| Formula | System | Method | Remark | log10(equilibrium coverage) of the molecularly adsorbed species at 250 °C, as a fraction of sites and with reactions neglected |
|---|---|---|---|---|
| α-cristobalite SiO2(101) with 4.9 Cl per nm² | bis(cyclopentadienyl)ruthenium adsorbed, 1.63 nm² cell, gas at 10 Pa | transition-state theory on r2SCAN+rVV10 | not checked against measurements | -8.4 |
| amorphous HfO₂ with 6.7 OH/nm² | tetrakis(dimethylamido)hafnium adsorbed on a full inhibitor layer of 1-octanethiol (bound by OctSH + OH* → C8H17S* + H2O; 4.2 per nm²), in-plane cell area 1.19 nm², pressure of the gas 10 Pa | transition-state theory on r2SCAN+rVV10 | not checked against measurements; one patch of a glass that a learned potential made; with estimated vibrations | -9.7 |